Computed values

Q: What does AMSET without the carriers' screening of phonons (r2SCAN's bands fitted to HSE06's, with spin-orbit coupling) give for ZnSb2 (space group Pna21, No. 33) (temperature: 600, bands: hse06, carriers: electrons, doping: 19)?
A: The polar optical phonon scattering rate of electrons in the pure crystal at 600 K is 15.4 per ps and the n-type Seebeck coefficient S (10¹⁹ cm⁻³, 600 K, AMSET) is -387 μV/K.

Q: What does AMSET without the carriers' screening of phonons (r2SCAN's bands fitted to HSE06's, with spin-orbit coupling) give for Sr2GeI2 (space group P21/m) (temperature: 600, bands: hse06, carriers: electrons, doping: 19)?
A: The polar optical phonon scattering rate of electrons in the pure crystal at 600 K is 263.7 per ps and the n-type Seebeck coefficient S (10¹⁹ cm⁻³, 600 K, AMSET) is -409 μV/K.

Task: estimate the AMSET without the carriers' screening of phonons (r2SCAN's bands fitted to HSE06's, with spin-orbit coupling) result for CuZnAuSiTe4 (space group I-4, No. 82) (temperature: 600, bands: hse06, carriers: electrons, doping: 19).
Answer: polar optical phonon scattering rate of electrons in the pure crystal at 600 K 40.7 per ps and n-type Seebeck coefficient S (10¹⁹ cm⁻³, 600 K, AMSET) -315 μV/K

Q: What does AMSET without the carriers' screening of phonons (r2SCAN's bands fitted to HSE06's, with spin-orbit coupling) give for Zn2BiSb3 (space group P41) (temperature: 600, bands: hse06, carriers: electrons, doping: 19)?
A: The polar optical phonon scattering rate of electrons in the pure crystal at 600 K is 14.8 per ps and the n-type Seebeck coefficient S (10¹⁹ cm⁻³, 600 K, AMSET) is -467 μV/K.

Q: What does AMSET without the carriers' screening of phonons (r2SCAN's bands fitted to HSE06's, with spin-orbit coupling) give for ordered Cd0.5Zn0.5Sb1.5As0.5 (space group P41, No. 76) (temperature: 600, bands: hse06, carriers: electrons, doping: 19)?
A: The polar optical phonon scattering rate of electrons in the pure crystal at 600 K is 22.6 per ps and the n-type Seebeck coefficient S (10¹⁹ cm⁻³, 600 K, AMSET) is -407 μV/K.

Task: estimate the AMSET without the carriers' screening of phonons (r2SCAN's bands fitted to HSE06's, with spin-orbit coupling) result for α-GeTe (space group R3m) (temperature: 600, bands: hse06, carriers: electrons, doping: 19).
Answer: polar optical phonon scattering rate of electrons in the pure crystal at 600 K 29.6 per ps and n-type Seebeck coefficient S (10¹⁹ cm⁻³, 600 K, AMSET) -313 μV/K

Q: What does AMSET without the carriers' screening of phonons (r2SCAN's bands fitted to HSE06's, with spin-orbit coupling) give for RhIrS3 (space group R-3, No. 148) (temperature: 600, bands: hse06, carriers: electrons, doping: 19)?
A: The polar optical phonon scattering rate of electrons in the pure crystal at 600 K is 12.0 per ps and the n-type Seebeck coefficient S (10¹⁹ cm⁻³, 600 K, AMSET) is -584 μV/K.

Q: What does AMSET without the carriers' screening of phonons (r2SCAN's bands fitted to HSE06's, with spin-orbit coupling) give for CuAuAs2Te2 (space group Cc, No. 9) (temperature: 600, bands: hse06, carriers: electrons, doping: 19)?
A: The polar optical phonon scattering rate of electrons in the pure crystal at 600 K is 9.5 per ps, the electrical conductivity at an electron concentration of 10¹⁹ cm⁻³ and 600 K (AMSET) is 427 S/cm and the n-type Seebeck coefficient S (10¹⁹ cm⁻³, 600 K, AMSET) is -401 μV/K.

Q: What does AMSET without the carriers' screening of phonons (r2SCAN's bands fitted to HSE06's, with spin-orbit coupling) give for Sn2GeTe3 (space group P3m1, No. 156) (temperature: 600, bands: hse06, carriers: electrons, doping: 19)?
A: The polar optical phonon scattering rate of electrons in the pure crystal at 600 K is 43.7 per ps and the n-type Seebeck coefficient S (10¹⁹ cm⁻³, 600 K, AMSET) is -305 μV/K.